Simulation summary

the Al<sub>2</sub>PSb (110) surface (I-42d) (8.2 Å film) was studied in r²SCAN, where its ionization potential equals 5.48 eV. Within r²SCAN, the NbAlO<sub>4</sub> (001) surface (P2/c) (4.9 Å film) is found to have an ionization potential of 7.12 eV. A sheet of ZrHfS<sub>2</sub>Se<sub>2</sub> (C2/m) (1 layer) was studied in HSE03, where its ionization potential equals 6.39 eV. A sheet of TiS2 was studied in TASK, where its ionization potential equals 5.91 eV. A neutral Al vacancy in a sheet of AlSCl (36-atom cell) was studied in HSEsol (remark: doubtful), where its ionization potential equals 8.83 eV. Within optB88-vdW, the ZnCaSbH (11-20) surface (R-3m) (6.5 Å film) is found to have an ionization potential of 4.12 eV. Within r²SCAN, the WYN<sub>3</sub> (001) surface (Cmcm) (9.0 Å film) is found to have an ionization potential of 6.63 eV. Within r²SCAN, a (010) film of MgCdZnTe3 (about 9 Å thick (on the ordered crystal's own axes)) is found to have an ionization potential of 5.71 eV. The (1 0 0) surface of RbSrCl₂Br (P4/mbm) (3.8 Å thick film) was studied in sX-LDA, where its ionization potential equals 7.06 eV. Within PBEsol, a sheet of Mg2Al2S2Se3 is found to have an ionization potential of 4.81 eV. the CdMgSTe (11-20) surface (R3m) (4.3 Å film) was studied in N12, where its ionization potential equals 5.70 eV. Within PBEsol, the InCuS<sub>2</sub> (010) surface (Pnma) (9.5 Å film) is found to have an ionization potential of 5.26 eV. When InCuS2 (I-42d) is measured, the ionisation energy is 5.05 eV. Within PBEsol+D3(BJ), the laurionite-type SrHOI (010) surface (8.4 Å film) is found to have an ionization potential of 5.08 eV. the MnLaSbO<sub>6</sub> (11-20) surface (P312) (10.2 Å film) was studied in HISS, where its ionization potential equals 8.32 eV. Within PBEsol, the CdKAs (100) surface (P4/nmm) (9.0 Å film) is found to have an ionization potential of 3.21 eV. Within r2SCAN+D3(BJ)-ATM, Sb substituting for P in a sheet of AgP2VS6 (1 in 4) (remark: not the ground state; doubtful) is found to have an ionization potential of 6.18 eV. A neutral molybdenum-site vacancy (next to 1 S, 2 Se and 3 Te) in a sheet of Mo₂SSeTe₂ (36-atom supercell) was studied in HSE06 (remark: doubtful), where its ionization potential equals 5.25 eV. the PtCs<sub>2</sub>F<sub>6</sub> (110) surface (Fm-3m) (9.5 Å film) was studied in PBEsol, where its ionization potential equals 6.50 eV. Within LDA, a (110) film of PbSbO2I (about 11 Å thick (on the ordered crystal's own axes), with Cl for the outermost I) is found to have an ionization potential of 5.98 eV. Within HSE06, a sheet of WSSe is found to have an ionization potential of 5.77 eV. A (101) film of CdO (about 10 Å thick) was studied in HISS, where its ionization potential equals 7.10 eV. the LiRbGeF<sub>6</sub> (11-20) surface (P312) (7.8 Å film) was studied in r²SCAN, where its ionization potential equals 7.19 eV. Within HSE12, the (110) surface of Zn2OS (I-42d) (8.7 Å film) is found to have an ionization potential of 6.87 eV. The (110) surface of Li2UBr6 (C2/m) (11.4 Å film) was studied in TASK, where its ionization potential equals 5.82 eV. Within PBEsol+D3, the Ga<sub>2</sub>In<sub>3</sub>P<sub>4</sub>Sb (11-20) surface (R3m) (8.2 Å film) is found to have an ionization potential of 5.00 eV. Within SG4, the Ge<sub>5</sub>S<sub>2</sub>Se<sub>2</sub>Te (010) surface (Cm) (7.8 Å film) is found to have an ionization potential of 4.70 eV. Within vdW-DF-C09, the SnAg<sub>2</sub>BaS<sub>2</sub>Se<sub>2</sub> (100) surface (C2) (4.1 Å film) is found to have an ionization potential of 5.65 eV. the BaO<sub>3</sub> (010) surface (Aea2) (7.1 Å film) was studied in r²SCAN, where its ionization potential equals 4.59 eV. The (010) surface of Sc2Zr2O7 (C2/m) (8.9 Å film) was studied in HLE17, where its ionization potential equals 8.43 eV. Within r²SCAN, the V<sub>2</sub>InYO<sub>8</sub> (100) surface (I-4m2) (3.5 Å film) is found to have an ionization potential of 7.54 eV. Within r²SCAN, the (110) surface of SrCO3 (Ama2) (10.7 Å film) is found to have an ionization potential of 5.91 eV. Within optB86b-vdW, the SnGeO<sub>4</sub> (001) surface (Pmmm) (9.8 Å film) is found to have an ionization potential of 6.86 eV.